Simulation summary

## Ir4InB4 in P42/n
r2SCAN meta-GGA results
real part of the dielectric function at 633 nm: 8.9
absorptive part ε2 of the complex permittivity for 633 nm light: 18

## SiAs2Te4 in R-3m
r²SCAN+rVV10 results
real part of the dielectric function at 633 nm: -9.0
absorptive part ε2 of the complex permittivity for 633 nm light: 53

## ordered SrMg0.5Zn1.5 in Fmmm
r2SCAN meta-GGA results
real part of the dielectric function at 633 nm: -9.6
absorptive part ε2 of the complex permittivity for 633 nm light: 6.0

## LaRhSn3 in P2/m
r2SCAN meta-GGA results
real part of the dielectric function at 633 nm: 4.2
absorptive part ε2 of the complex permittivity for 633 nm light: 17

## ZrBi2 in I4/mcm
r²SCAN+rVV10 results
real part of the dielectric function at 633 nm: 11
absorptive part ε2 of the complex permittivity for 633 nm light: 32

## Zr6Ru7Ga16 in Fm-3m
r2SCAN meta-GGA results
real part of the dielectric function at 633 nm: -4.2
absorptive part ε2 of the complex permittivity for 633 nm light: 20

## Y2PdN2 in I4/mmm
r2SCAN meta-GGA results
real part of the dielectric function at 633 nm: -0.74
absorptive part ε2 of the complex permittivity for 633 nm light: 9.4

## Cr4ZnGeC2 in P-6m2
r2SCAN meta-GGA results
real part of the dielectric function at 633 nm: -0.89
absorptive part ε2 of the complex permittivity for 633 nm light: 18

## ScMgNiGa in F-43m
r2SCAN meta-GGA results
real part of the dielectric function at 633 nm: -1.3
absorptive part ε2 of the complex permittivity for 633 nm light: 8.5

## LaZrIn6 in P4/mmm
r2SCAN meta-GGA results
real part of the dielectric function at 633 nm: -8.3
absorptive part ε2 of the complex permittivity for 633 nm light: 28

## Ba2Pd6InAl in C2/m
r2SCAN meta-GGA results
real part of the dielectric function at 633 nm: 3.0
absorptive part ε2 of the complex permittivity for 633 nm light: 20

## TiWB in Fmmm
r2SCAN meta-GGA results
real part of the dielectric function at 633 nm: 8.2
absorptive part ε2 of the complex permittivity for 633 nm light: 24

## Cu2Ag2Au5 in C2/m
r2SCAN meta-GGA results
real part of the dielectric function at 633 nm: -11
absorptive part ε2 of the complex permittivity for 633 nm light: 7.1

## AgAu7Ga2Sn2 in I4/mmm
r2SCAN meta-GGA results
real part of the dielectric function at 633 nm: -21
absorptive part ε2 of the complex permittivity for 633 nm light: 17

## Co2CrSi in Fm-3m
r2SCAN meta-GGA results
real part of the dielectric function at 633 nm: 17
absorptive part ε2 of the complex permittivity for 633 nm light: 14

## Ca2YHfAs4 in P2/m
r2SCAN meta-GGA results
real part of the dielectric function at 633 nm: 4.1
absorptive part ε2 of the complex permittivity for 633 nm light: 9.7

## SrAg10Al2 in Fmmm
r2SCAN meta-GGA results
real part of the dielectric function at 633 nm: -19
absorptive part ε2 of the complex permittivity for 633 nm light: 12

## Ca2Au2In3 in C2/m
r2SCAN meta-GGA results
real part of the dielectric function at 633 nm: -12
absorptive part ε2 of the complex permittivity for 633 nm light: 15

## MgNi5Ga4 in P4/mmm
r2SCAN meta-GGA results
real part of the dielectric function at 633 nm: -0.41
absorptive part ε2 of the complex permittivity for 633 nm light: 9.4

## BaPt3As in Cmcm
r2SCAN meta-GGA results
real part of the dielectric function at 633 nm: 3.7
absorptive part ε2 of the complex permittivity for 633 nm light: 16

## La6Rh2IrN in R3
r2SCAN meta-GGA results
real part of the dielectric function at 633 nm: 4.8
absorptive part ε2 of the complex permittivity for 633 nm light: 16

## AgZnAl in P3m1
r2SCAN meta-GGA results
real part of the dielectric function at 633 nm: -28
absorptive part ε2 of the complex permittivity for 633 nm light: 22

## PdPt6Sn in P4/mmm
r2SCAN meta-GGA results
real part of the dielectric function at 633 nm: -8.3
absorptive part ε2 of the complex permittivity for 633 nm light: 25

## YRuCu in Cmcm
r2SCAN meta-GGA results
real part of the dielectric function at 633 nm: -4.4
absorptive part ε2 of the complex permittivity for 633 nm light: 20

## Ba4Ag5Au2 in P2/m
r2SCAN meta-GGA results
real part of the dielectric function at 633 nm: -4.9
absorptive part ε2 of the complex permittivity for 633 nm light: 12

## KCo2S2 in I4/mmm
r2SCAN meta-GGA results
real part of the dielectric function at 633 nm: 6.2
absorptive part ε2 of the complex permittivity for 633 nm light: 3.2

## CoRhSe4 in P2/m
r²SCAN+rVV10 results
real part of the dielectric function at 633 nm: 3.7
absorptive part ε2 of the complex permittivity for 633 nm light: 16

## Au4Ga3Sn3 in P3m1
r2SCAN meta-GGA results
real part of the dielectric function at 633 nm: -24
absorptive part ε2 of the complex permittivity for 633 nm light: 31

## tetragonal BaNi2As2 in I4/mmm
r2SCAN meta-GGA results
real part of the dielectric function at 633 nm: 0.59
absorptive part ε2 of the complex permittivity for 633 nm light: 8.5

## AgCdSb in F-43m
r²SCAN+rVV10 results
real part of the dielectric function at 633 nm: 17
absorptive part ε2 of the complex permittivity for 633 nm light: 23

## Ni3RhPt4 in I4/mmm
r2SCAN meta-GGA results
real part of the dielectric function at 633 nm: -20
absorptive part ε2 of the complex permittivity for 633 nm light: 27

## ScW3B4 in Pmm2
r2SCAN meta-GGA results
real part of the dielectric function at 633 nm: 4.1
absorptive part ε2 of the complex permittivity for 633 nm light: 31